With r2SCAN meta-GGA, we obtain for cubic VRuIr6 [Fm-3m] a volume of 13.9 Å³ per atom.
Calculations on a (110)-oriented surface of orthorhombic Bi2O3 (bismuth(III) oxide) [Iba2] with r²SCAN+rVV10 yield an ionization potential of 5.18 eV.